DFT results

DFT-PBEsol run on MgZnO2 (space group R-3m), +0.5% uniaxial strain along [11-20] finished: lowest optical phonon at the zone centre (negative if imaginary) = 109.5 cm⁻¹, mean electronic relative permittivity = 4.114, long-wavelength refractive index (mean over directions) = 2.028
MACE-MPA-0 (machine-learned potential) run on Zr2HfBa3O9 (space group P4/mmm, no. 123) finished: volume = 15 Å³/atom